Relaxed structures from a DFT study of Zn on Hf's site near the interface of amorphous HfO2 on amorphous InGa3Zn2O8

They can include metastable forms and reference structures, such as a clean host or a free molecule. Learned potentials proposed many of the starting structures, and made any amorphous part.

A periodic cell (Ga30Hf39In10O160Zn21, charge +1, net moment 1 μB), relaxed in HSE06:
260
Lattice="11 0 0 0 11 0 0 0 25.96" pbc="T T T"
O 6.254 8.416 0.024
Ga 0.809 4.82 0.216
O 0.593 1.317 0.37
Ga 1.788 9.324 0.546
O 4.308 0.001 0.644
O 4.396 5.827 0.631
O 0.524 8.012 0.809
O 3.447 8.489 0.881
Zn 4.795 1.911 1.006
O 10.248 5.811 0.964
In 9.694 2.409 1.076
O 7.705 9.958 1.321
Zn 7.269 0.82 1.719
O 1.819 5.481 1.669
O 7.131 5.776 1.788
Zn 7.064 7.93 1.779
In 9.778 9.806 1.819
O 1.02 10.348 1.914
Ga 1.403 1.285 2.105
Ga 4.511 9.757 2.059
O 3.16 2.017 2.156
O 6.295 2.494 2.205
Ga 0.538 6.757 2.269
O 9.016 7.775 2.288
O 0.601 3.023 2.351
In 3.503 6.734 2.391
O 9.354 0.853 2.472
Ga 8.911 5.597 2.518
O 8.929 3.707 2.553
Zn 2.629 3.827 2.672
Zn 5.973 4.397 2.662
O 5.235 8.053 2.835
O 5.77 10.988 3.005
O 1.764 7.833 3.116
O 4.226 4.894 3.354
O 3.344 10.159 3.423
O 10.613 5.791 3.546
Zn 4.069 0.987 3.661
Zn 7.788 2.684 3.719
Ga 1.539 9.636 3.683
Ga 0.177 4.058 3.852
O 10.326 9.622 3.946
O 1.213 0.75 4.032
O 8.221 6.073 4.269
In 10.154 0.758 4.491
O 1.908 4.247 4.546
In 9.083 7.956 4.457
Ga 6.784 10.642 4.466
Ga 5.493 7.852 4.673
O 7.14 8.878 4.656
O 6.539 3.715 4.793
O 8.073 0.994 4.902
O 3.522 6.897 4.857
O 10.262 2.947 4.997
Ga 3.448 5.061 5.133
O 3.748 1.916 5.257
Ga 7.281 5.201 5.536
O 1.681 9.325 5.545
O 5.965 6.446 5.72
O 5.987 0.248 5.997
In 1.971 1.181 5.984
Zn 5.137 2.928 6.062
Ga 2.838 8.056 6.077
O 4.646 8.706 6.276
O 9.797 7.894 6.402
O 10.905 0.294 6.501
Zn 0.092 9.294 6.657
Ga 7.568 1.129 6.782
Ga 10.528 3.396 6.763
O 4.114 4.532 6.783
O 10.741 5.163 7.133
Ga 4.85 10.367 7.077
O 8.114 5.1 7.177
O 1.113 2.581 7.288
O 6.412 2.413 7.442
Zn 5.746 7.293 7.389
O 3.151 10.988 7.38
O 9.178 2.284 7.48
Ga 9.302 6.508 7.499
O 2.182 7.469 7.686
O 8.439 10.713 7.677
Ga 10.024 0.659 8.134
Zn 1.073 5.906 8.206
O 7.491 7.588 8.234
O 0.597 9.796 8.599
O 5.864 10.253 8.59
In 7.822 3.559 8.75
Ga 4.375 4.719 8.682
Ga 7.59 9.388 8.761
Zn 1.979 2.655 8.917
O 4.67 6.712 8.89
Ga 2.359 10.348 8.906
Zn 5.608 1.591 9.092
O 3.942 2.932 9.119
O 10.348 6.911 9.089
O 6.15 4.673 9.428
Ga 2.969 7.421 9.418
O 2.511 5.51 9.552
O 7.442 1.702 9.709
O 3.547 9.197 9.753
O 10.18 0.991 9.948
Ga 10.855 8.677 9.886
O 2.149 0.813 9.952
O 9.38 4.179 9.96
O 9.076 9.283 9.979
In 6.515 6.623 10.111
Ga 9.717 5.856 10.526
O 6.593 8.828 10.521
O 1.421 7.785 10.557
Ga 5.08 9.938 10.603
O 4.988 0.747 10.687
O 1.46 3.237 10.693
Ga 8.529 0.978 10.911
Zn 0.698 0.357 11.081
In 3.513 2.103 11.133
O 8.338 6.833 11.184
Ga 2.026 4.971 11.354
In 10.626 3.127 11.627
Ga 8.184 8.738 11.578
O 0.075 5.319 11.657
O 0.112 9.566 11.72
O 3.658 4.103 11.767
O 5.378 6.544 11.88
O 8.888 2.272 12.123
O 8.316 10.639 12.23
Ga 1.094 8.064 12.426
O 4.994 9.663 12.532
Ga 4.961 4.976 12.621
O 0.351 1.193 12.807
O 2.109 6.378 12.786
O 3.154 1.164 12.922
Zn 5.724 7.881 13.182
Zn 10.153 10.643 13.154
Zn 7.869 3.188 13.352
O 1.076 3.697 13.399
O 10.586 7.418 13.385
O 7.611 8.467 13.353
O 6.119 3.875 13.47
Zn 3.463 10.291 13.515
Zn 6.661 10.367 13.527
O 9.325 4.486 13.792
Hf 0.083 5.471 13.821
O 2.105 8.748 13.92
O 6.373 1.412 14.011
Hf 1.803 1.992 14.103
O 4.175 5.33 14.347
Hf 3.008 6.961 14.645
Zn 9.029 7.661 14.553
O 5.529 1.765 14.921
O 4.839 7.819 14.902
O 10.598 10.409 15.027
O 8.679 2.327 15.257
Hf 5.13 3.915 15.322
O 1.496 5.745 15.308
O 2.77 10.948 15.271
O 5.82 10.287 15.35
O 3.139 2.945 15.48
O 9.953 6.025 15.664
O 0.693 1.788 15.83
O 6.92 4.976 15.846
Hf 8.875 4.294 15.874
Hf 1.25 9.518 16.047
Hf 9.868 1.032 16.133
O 7.932 8.015 16.091
Hf 4.458 0.329 16.436
O 2.469 7.785 16.523
Hf 6.036 8.593 16.45
O 10.818 8.154 16.782
O 10.848 4.009 16.927
Hf 0.55 6.237 17.058
Hf 1.794 3.004 17.169
O 5.134 3.967 17.316
O 4.482 9.639 17.524
O 9.656 10.456 17.509
O 5.294 7.075 17.62
O 5.85 1.086 17.69
O 1.796 10.302 17.72
O 3.361 1.737 17.844
O 8.336 4.254 17.808
Hf 8.938 8.517 17.827
O 9.479 1.87 17.915
O 2.037 4.856 17.982
Hf 6.674 5.473 17.962
O 7.111 9.496 18.074
Hf 3.475 7.962 18.42
O 0.946 1.889 18.663
O 8.076 6.804 18.683
Hf 5.125 2.708 18.915
Hf 10.037 3.633 18.908
O 10.639 5.722 18.862
O 1.524 7.483 18.952
Hf 10.001 0.428 19.259
Hf 2.499 0.492 19.337
Hf 6.407 10.966 19.388
O 6.061 4.567 19.636
O 10.013 8.4 19.559
O 3.706 6.366 19.682
O 6.837 2.009 19.845
Hf 1.669 5.6 19.937
O 4.507 0.868 19.984
O 3.173 9.378 19.959
O 0.676 10.727 20.15
O 8.329 10.764 20.157
O 8.811 4.483 20.291
O 0.629 3.915 20.362
Hf 9.352 6.46 20.449
O 9.785 2.055 20.475
O 4.025 3.397 20.48
Hf 0.823 8.728 20.54
O 6.087 9.765 21.026
O 2.241 1.569 21.147
O 0.313 6.758 21.245
Hf 7.463 3.313 21.279
Hf 4.615 5.289 21.283
O 7.97 7.661 21.324
Hf 0.451 2.297 21.565
O 2.539 5.556 21.761
Hf 4.265 9.032 21.862
Hf 8.079 9.582 21.867
O 5.189 7.18 22.008
O 10.24 9.429 21.95
Hf 4.076 2.004 22.074
O 6.529 4.914 22.082
O 2.201 8.411 22.095
O 6.098 2.156 22.496
O 9.059 5.72 22.472
O 4.098 10.953 22.509
O 8.559 2.87 22.935
O 4.139 3.987 22.949
Hf 7.196 6.656 22.993
O 0.365 3.474 23.149
Hf 1.553 6.735 23.1
O 0.371 0.926 23.242
O 7.225 8.669 23.544
O 8.668 10.728 23.503
Hf 10.651 10.126 23.774
Hf 9.546 4.398 23.923
O 3.097 1.701 24.027
O 0.264 8.169 23.975
O 4.231 8.937 23.97
O 3.063 6.391 24.349
Hf 7.026 2.196 24.394
O 0.255 5.771 24.532
O 5.771 5.971 24.481
O 6.031 0.294 24.627
Hf 3.878 10.853 24.564
Hf 1.198 2.192 24.668
O 8.453 6.441 24.769
Hf 4.079 4.519 24.86
O 1.876 10.257 24.943
O 7.976 3.867 25.137
Hf 7.479 9.988 25.177
Hf 4.615 7.477 25.332
O 5.365 3.011 25.404
Hf 10.136 7.33 25.428
O 10.613 3.481 25.534
O 2.269 3.819 25.474
O 9.59 9.394 25.522
O 8.156 1.229 25.845
Zn 7.086 5.392 25.89

A periodic cell (Ga30Hf39In10O160Zn21, charge +2), relaxed in HSE06:
260
Lattice="11 0 0 0 11 0 0 0 25.96" pbc="T T T"
O 6.262 8.42 0.019
Ga 0.816 4.827 0.214
O 0.596 1.316 0.361
Ga 1.792 9.327 0.54
O 4.307 0.002 0.64
O 4.396 5.832 0.622
O 0.544 8 0.798
O 3.45 8.492 0.876
Zn 4.795 1.912 1.007
O 10.253 5.814 0.958
In 9.7 2.408 1.075
O 7.711 9.955 1.322
Zn 7.273 0.817 1.724
O 1.822 5.477 1.673
O 7.133 5.778 1.789
Zn 7.067 7.929 1.778
In 9.781 9.806 1.823
O 1.016 10.344 1.909
Ga 1.403 1.28 2.1
Ga 4.511 9.755 2.055
O 3.158 2.013 2.155
O 6.295 2.49 2.203
O 0.598 3.014 2.35
Ga 0.539 6.754 2.269
O 9.024 7.771 2.287
In 3.502 6.731 2.388
O 9.352 0.853 2.473
O 8.929 3.705 2.548
Ga 8.914 5.594 2.516
Zn 2.628 3.822 2.669
Zn 5.975 4.391 2.655
O 5.233 8.048 2.83
O 5.772 10.981 3.001
O 1.762 7.832 3.118
O 4.228 4.887 3.348
O 3.343 10.156 3.418
O 10.615 5.784 3.544
Zn 4.071 0.983 3.654
Zn 7.795 2.678 3.717
Ga 1.54 9.634 3.679
Ga 0.175 4.049 3.849
O 1.209 0.739 4.03
O 10.326 9.615 3.951
O 8.227 6.062 4.272
In 10.152 0.749 4.489
O 1.906 4.233 4.546
In 9.086 7.946 4.455
Ga 6.783 10.627 4.462
Ga 5.493 7.841 4.665
O 7.14 8.865 4.654
O 6.543 3.695 4.798
O 8.074 0.978 4.905
O 3.515 6.885 4.853
O 10.251 2.935 4.99
Ga 3.45 5.049 5.125
O 3.754 1.889 5.263
Ga 7.277 5.189 5.529
O 1.683 9.33 5.546
O 5.957 6.43 5.708
O 5.994 0.223 6.002
In 1.974 1.155 5.976
Zn 5.141 2.91 6.058
Ga 2.832 8.049 6.066
O 4.643 8.692 6.273
O 9.795 7.88 6.407
O 10.893 0.28 6.511
Zn 0.086 9.286 6.647
Ga 7.569 1.107 6.775
Ga 10.525 3.368 6.754
O 4.114 4.512 6.775
O 10.72 5.135 7.136
Ga 4.847 10.351 7.075
O 8.098 5.087 7.18
O 1.112 2.56 7.275
O 6.412 2.384 7.449
Zn 5.735 7.277 7.375
O 3.151 10.974 7.385
O 9.177 2.267 7.496
Ga 9.291 6.491 7.491
O 2.166 7.464 7.677
O 8.428 10.71 7.714
Ga 10.022 0.643 8.15
Zn 1.077 5.884 8.162
O 7.48 7.568 8.229
O 0.581 9.785 8.612
O 5.853 10.227 8.597
In 7.806 3.548 8.732
Ga 4.369 4.698 8.666
Ga 7.582 9.363 8.762
Zn 1.989 2.625 8.895
O 4.655 6.689 8.873
Ga 2.354 10.325 8.901
Zn 5.6 1.577 9.092
O 3.936 2.913 9.117
O 10.334 6.868 9.093
O 6.135 4.652 9.431
Ga 2.958 7.399 9.406
O 2.49 5.491 9.531
O 7.407 1.744 9.781
O 3.531 9.171 9.758
Ga 10.849 8.631 9.872
O 2.138 0.788 9.952
O 10.157 0.983 9.981
O 9.322 4.124 10.028
O 9.074 9.239 9.985
In 6.492 6.604 10.093
Ga 9.71 5.812 10.521
O 6.593 8.799 10.516
O 1.406 7.745 10.558
Ga 5.076 9.918 10.581
O 4.975 0.726 10.68
O 1.446 3.212 10.666
Ga 8.503 0.983 10.939
Zn 0.695 0.291 11.065
In 3.504 2.081 11.127
O 8.316 6.766 11.189
Ga 1.991 4.952 11.317
In 10.64 3.04 11.598
Ga 8.185 8.676 11.56
O 3.604 4.086 11.748
O 0.046 5.251 11.678
O 0.09 9.523 11.726
O 5.332 6.552 11.855
O 8.896 2.234 12.215
O 8.296 10.623 12.237
Ga 1.081 8.03 12.424
O 5.017 9.662 12.517
Ga 4.87 4.997 12.598
O 0.364 1.141 12.799
O 2.073 6.337 12.791
O 3.175 1.139 12.922
Zn 7.801 3.508 12.959
Zn 10.153 10.602 13.14
Zn 5.716 7.87 13.162
O 7.621 8.422 13.331
O 1.083 3.642 13.44
O 6.059 3.874 13.38
O 10.577 7.362 13.382
Zn 3.489 10.263 13.527
Zn 6.713 10.323 13.471
Hf 0.092 5.417 13.823
O 9.327 4.337 13.872
O 2.108 8.737 13.896
Hf 1.809 1.918 14.108
O 4.151 5.338 14.336
O 7.155 1.731 14.632
Hf 2.995 6.964 14.637
Zn 9.053 7.707 14.567
O 4.821 7.862 14.881
O 10.569 10.368 15.024
O 5.941 1.987 15.246
O 5.852 10.402 15.227
Hf 5.142 3.934 15.335
O 1.468 5.748 15.307
O 2.76 10.959 15.277
O 8.235 2.109 15.501
O 3.228 2.815 15.489
O 9.895 6.052 15.659
O 0.624 1.764 15.822
O 6.902 5.042 15.812
Hf 8.829 4.387 15.893
O 7.921 8.106 16.07
Hf 1.281 9.514 16.07
Hf 9.842 0.917 16.167
Hf 4.528 0.5 16.349
Hf 6.006 8.691 16.406
O 2.457 7.785 16.511
O 10.804 8.158 16.777
O 10.79 4.009 16.888
Hf 0.538 6.261 17.062
Hf 1.766 2.975 17.173
O 5.11 4.027 17.322
O 4.456 9.733 17.384
O 9.715 10.453 17.524
O 5.301 7.166 17.598
O 5.828 1.087 17.757
O 8.28 4.27 17.804
Hf 8.899 8.521 17.839
O 1.781 10.274 17.753
O 3.355 1.763 17.869
O 9.475 1.875 17.881
O 2.003 4.832 17.961
Hf 6.623 5.531 17.971
O 7.105 9.552 18.067
Hf 3.478 8.023 18.405
O 0.927 1.88 18.644
O 8.059 6.826 18.669
O 10.618 5.734 18.837
Hf 5.124 2.747 18.932
Hf 10.013 3.656 18.897
O 1.526 7.499 18.939
Hf 10.029 0.461 19.28
Hf 6.424 0.009 19.429
Hf 2.534 0.493 19.35
O 6.034 4.628 19.634
O 3.708 6.401 19.647
O 10 8.406 19.557
O 6.848 2.056 19.855
Hf 1.68 5.617 19.921
O 3.246 9.423 19.931
O 4.522 0.914 20.025
O 0.692 10.742 20.16
O 8.356 10.787 20.163
O 0.62 3.935 20.332
O 8.795 4.501 20.272
O 9.791 2.085 20.465
O 4.019 3.427 20.478
Hf 9.352 6.466 20.459
Hf 0.794 8.737 20.544
O 6.109 9.79 21.049
O 2.244 1.597 21.131
O 0.31 6.76 21.231
Hf 7.478 3.329 21.314
Hf 4.619 5.315 21.278
O 7.975 7.668 21.323
Hf 0.46 2.331 21.568
O 2.543 5.573 21.739
Hf 4.279 9.046 21.867
O 10.255 9.434 21.95
Hf 8.095 9.59 21.878
O 5.2 7.196 22.003
Hf 4.083 2.02 22.075
O 6.53 4.925 22.082
O 2.211 8.415 22.056
O 6.106 2.169 22.502
O 9.06 5.714 22.46
O 4.093 10.966 22.506
O 8.577 2.874 22.948
O 4.144 4.006 22.942
Hf 7.204 6.662 22.998
O 0.38 3.499 23.147
Hf 1.563 6.745 23.096
O 0.376 0.944 23.231
O 7.249 8.672 23.549
O 8.686 10.734 23.506
Hf 10.672 10.139 23.782
Hf 9.55 4.415 23.941
O 3.103 1.712 24.024
O 0.279 8.177 23.966
O 4.235 8.945 23.966
O 3.073 6.401 24.333
Hf 7.029 2.197 24.406
O 0.265 5.78 24.526
O 5.782 5.98 24.48
O 6.036 0.295 24.623
Hf 3.882 10.862 24.562
Hf 1.204 2.202 24.667
O 8.472 6.426 24.761
Hf 4.085 4.524 24.858
O 1.872 10.263 24.934
O 7.982 3.865 25.149
Hf 7.489 9.997 25.183
Hf 4.621 7.485 25.332
O 5.367 3.014 25.403
Hf 10.148 7.338 25.425
O 10.62 3.485 25.532
O 2.275 3.828 25.47
O 9.606 9.399 25.523
O 8.159 1.222 25.847
Zn 7.09 5.395 25.892

A periodic cell (Ga30Hf40In10O160Zn20), relaxed in r2SCAN:
260
Lattice="11 0 0 0 11 0 0 0 25.96" pbc="T T T"
O 6.254 8.423 0.035
Ga 0.805 4.835 0.231
O 0.562 1.309 0.345
Ga 1.785 9.323 0.553
O 4.319 0.001 0.657
O 4.382 5.83 0.653
O 0.539 7.994 0.81
O 3.439 8.486 0.911
Zn 4.795 1.915 1.021
O 10.234 5.815 0.981
In 9.655 2.427 1.067
O 7.669 9.972 1.355
O 1.796 5.483 1.704
Zn 7.251 0.83 1.768
O 7.096 5.781 1.792
Zn 7.046 7.937 1.792
In 9.756 9.825 1.825
O 0.988 10.351 1.909
Ga 1.365 1.281 2.093
O 3.129 2.006 2.137
Ga 4.502 9.754 2.079
O 6.291 2.497 2.219
O 0.56 3.022 2.333
Ga 0.506 6.762 2.294
O 9 7.774 2.286
In 3.485 6.723 2.439
O 9.329 0.872 2.49
Ga 8.869 5.622 2.532
O 8.921 3.73 2.579
Zn 2.59 3.809 2.659
Zn 5.959 4.396 2.689
O 5.238 8.045 2.856
O 5.736 10.997 3.047
O 1.717 7.844 3.155
O 4.191 4.83 3.354
O 3.3 10.166 3.409
O 10.563 5.807 3.582
Zn 4.022 0.987 3.658
Ga 1.494 9.653 3.697
Zn 7.798 2.717 3.77
Ga 0.108 4.047 3.841
O 1.186 0.755 4.04
O 10.315 9.626 3.954
O 8.123 6.106 4.268
In 10.123 0.754 4.522
O 1.845 4.19 4.537
In 9.082 7.95 4.476
Ga 6.755 10.664 4.511
Ga 5.521 7.854 4.693
O 7.151 8.907 4.684
O 6.495 3.767 4.77
O 3.483 6.819 4.818
O 8.041 1.016 4.933
O 10.18 2.939 4.991
Ga 3.385 4.995 5.134
O 3.722 1.919 5.251
Ga 7.22 5.239 5.588
O 1.653 9.337 5.56
O 5.978 6.547 5.874
In 1.95 1.168 6.016
Zn 5.122 2.933 6.025
Ga 2.789 8.008 6.013
O 5.977 0.269 6.068
O 4.54 8.761 6.101
O 9.779 7.894 6.43
O 10.873 0.282 6.539
Zn 0.085 9.279 6.692
Ga 7.564 1.133 6.833
Ga 10.474 3.387 6.759
O 4.087 4.511 6.775
Ga 4.809 10.327 7.048
O 8.16 5.007 7.149
O 10.751 5.157 7.064
O 1.087 2.611 7.276
O 3.163 0.013 7.418
O 6.409 2.473 7.396
O 9.158 2.237 7.497
Ga 9.296 6.471 7.512
Zn 5.731 7.546 7.494
O 2.193 7.39 7.641
O 8.402 10.66 7.705
Ga 9.988 0.614 8.2
Zn 1.088 5.82 8.178
O 7.607 7.425 8.304
O 5.817 9.584 8.393
O 0.64 9.778 8.59
Ga 4.334 4.733 8.675
In 7.835 3.525 8.776
Ga 7.701 9.256 8.764
O 4.692 6.706 8.918
Zn 5.51 1.793 9.027
Zn 1.851 2.716 8.955
Ga 2.383 10.387 8.962
O 3.864 2.944 9.095
O 10.421 6.855 9.053
O 6.116 4.591 9.441
Ga 2.95 7.356 9.392
O 2.523 5.443 9.537
O 7.342 1.607 9.634
O 3.476 9.123 9.773
O 2.02 0.861 9.934
O 9.415 4.164 9.927
Ga 10.954 8.63 9.866
O 10.012 0.94 10
O 9.181 9.156 9.967
In 6.566 6.531 10.111
O 4.727 0.538 10.213
Ga 5.101 9.789 10.424
Ga 9.775 5.833 10.492
O 1.428 7.684 10.552
O 6.709 8.854 10.572
O 1.379 3.223 10.735
Ga 8.297 1.016 11.047
Zn 0.562 0.467 11.074
In 3.503 2.011 11.088
O 8.38 6.753 11.228
Ga 2.034 4.897 11.409
Ga 8.342 8.627 11.585
O 3.698 4.026 11.725
O 0.1 5.364 11.672
O 0.269 9.592 11.702
In 10.551 3.186 11.813
O 5.41 6.468 11.864
O 8.785 2.361 12.123
O 8.537 10.485 12.265
Ga 1.155 8.058 12.414
O 6.543 1.089 12.495
O 4.959 9.615 12.474
Ga 5.006 4.869 12.615
O 2.157 6.398 12.788
O 3.125 1.126 12.895
O 0.311 1.256 12.869
Zn 5.789 7.662 13.244
Zn 10.315 10.566 13.181
O 1.234 3.777 13.342
O 7.58 8.452 13.342
O 10.582 7.473 13.364
Hf 6.6 10.411 13.355
Zn 7.482 2.515 13.488
O 6.196 3.894 13.539
Zn 3.38 10.285 13.502
O 9.574 4.312 13.808
Hf 0.134 5.515 13.826
O 2.145 8.752 13.926
Hf 1.826 2.05 14.113
O 4.192 5.336 14.294
Hf 3.065 6.946 14.646
Zn 9.136 7.731 14.643
O 4.884 7.898 14.901
O 10.644 10.368 15.059
O 5.358 1.933 15.199
O 8.563 2.224 15.228
O 1.516 5.793 15.318
O 6.013 10.398 15.269
O 2.807 10.976 15.306
Hf 5.124 3.855 15.36
O 2.972 3.099 15.512
O 9.919 6.043 15.637
Hf 8.827 4.28 15.743
O 0.656 1.809 15.809
O 6.943 5.028 15.834
Hf 9.854 1.01 16.11
O 7.963 8.128 16.08
Hf 1.329 9.533 16.076
Hf 4.55 0.59 16.359
O 2.522 7.81 16.529
Hf 6.041 8.677 16.496
O 10.835 8.162 16.783
O 10.869 4.054 16.914
Hf 0.536 6.244 17.055
Hf 1.766 3.047 17.173
O 5.157 4.032 17.364
O 4.521 9.689 17.463
O 9.676 10.476 17.524
O 5.341 7.119 17.612
O 5.895 1.086 17.787
O 3.388 1.775 17.836
O 8.367 4.27 17.751
Hf 8.962 8.544 17.846
O 1.806 10.277 17.783
O 9.504 1.9 17.879
Hf 6.706 5.494 17.942
O 2.05 4.898 17.988
O 7.14 9.521 18.126
Hf 3.515 8.036 18.405
O 0.945 1.862 18.678
O 8.105 6.832 18.681
Hf 5.164 2.75 18.938
Hf 10.019 3.677 18.875
O 10.647 5.764 18.864
O 1.556 7.534 18.973
Hf 10.053 0.478 19.25
Hf 2.539 0.518 19.341
Hf 6.447 0.001 19.436
O 10.038 8.434 19.579
O 6.105 4.607 19.657
O 3.747 6.418 19.682
O 6.879 2.052 19.881
Hf 1.701 5.643 19.93
O 4.529 0.923 20.037
O 3.225 9.428 19.979
O 0.702 10.763 20.194
O 8.38 10.803 20.185
O 0.651 3.952 20.341
O 8.813 4.529 20.274
O 9.778 2.109 20.465
O 4.034 3.442 20.48
Hf 9.372 6.495 20.458
Hf 0.85 8.764 20.547
O 6.113 9.797 21.078
O 2.256 1.61 21.151
Hf 7.504 3.346 21.296
Hf 4.642 5.323 21.276
O 0.326 6.783 21.257
O 7.981 7.689 21.334
Hf 0.462 2.343 21.545
O 2.564 5.591 21.761
Hf 4.284 9.056 21.877
Hf 8.112 9.614 21.887
O 5.218 7.206 22.032
O 10.256 9.448 21.98
Hf 4.09 2.03 22.074
O 6.545 4.931 22.111
O 2.216 8.437 22.113
O 6.112 2.175 22.509
O 9.076 5.735 22.476
O 4.094 10.974 22.523
O 8.582 2.885 22.962
O 4.149 4.011 22.958
Hf 7.207 6.679 23.004
O 0.376 3.509 23.144
Hf 1.556 6.753 23.105
O 0.383 0.949 23.231
O 8.679 10.767 23.529
O 7.26 8.686 23.574
Hf 10.665 10.156 23.797
Hf 9.548 4.423 23.945
O 3.103 1.724 24.046
O 0.265 8.187 23.993
O 4.243 8.95 23.991
Hf 7.03 2.2 24.402
O 3.062 6.405 24.359
O 0.258 5.789 24.546
O 5.774 5.981 24.5
O 6.026 0.306 24.626
Hf 3.877 10.87 24.576
Hf 1.195 2.209 24.661
O 8.455 6.424 24.782
Hf 4.08 4.523 24.873
O 1.873 10.262 24.949
O 7.991 3.857 25.185
Hf 7.473 10.011 25.2
O 5.372 3.017 25.418
Hf 10.13 7.346 25.441
Hf 4.609 7.481 25.355
O 10.617 3.494 25.535
O 2.269 3.834 25.494
O 9.584 9.411 25.551
O 8.145 1.214 25.862
Zn 7.069 5.383 25.901
